DFT results

DFT (r2SCAN) predicts that Cr diffusion via vacancies in ScAl (Pm-3m) (occupying the Al lattice site, associated with a missing Al atom) has a Bader charge of Cr (in the lowest state) of -0.86 e, a magnetic moment of Cr (in the lowest state) of 3.47 μB, a relaxation volume (in the lowest state) of -1.8 Å³, a shortest Cr-Sc distance (in the lowest state) of 2.91 Å and a shortest Cr-Al distance (in the lowest state) of 3.32 Å. DFT (r2SCAN) predicts that Cr hopping between interstitial positions in MoP (P-6m2) has a Bader charge of Cr (at the transition state) of 0.67 e, a magnetic moment of Cr (at the transition state) of 1.23 μB, a relaxation volume (at the transition state) of 17.6 Å³, a shortest Cr-Mo distance (at the transition state) of 2.21 Å and a shortest Cr-P distance (at the transition state) of 2.45 Å. DFT (r2SCAN) predicts that cleavage through a sheet of Cr on Mo sites in the (001) plane of MoSi2 (I4/mmm) (C11b structure, 2.44 Cr per nm² or 1 per 4 primitive cells of the plane, neutral cell, cut between atomic planes 1.33 Å apart, with Si outermost on both sides, with Cr on the relaxed surface after cleaving) has a Bader charge of Cr of 0.32 e, a shortest Cr-Si distance of 2.477 Å and a height of Cr above the outermost host atom of -1.27 Å. DFT (r2SCAN) predicts that the Cr_Mo defect in Mo2N (I41/amd) has a Bader charge of Cr of 0.94 e, a magnetic moment of Cr of 2.60 μB, a relaxation volume of -0.5 Å³ and a shortest Cr-N distance of 1.99 Å.